First-principles data

GGA-PBEsol gives magnesium nickel oxide (Mg3NiO4) [Pm-3m, No. 221] (remark: not the ground state) a bulk modulus of 178 GPa.
SevenNet-0 (machine-learned potential) gives the Fe-Co-Pt-Cu compound Fe5CoPtCu [P4/mmm, No. 123] a bulk modulus of 177 GPa.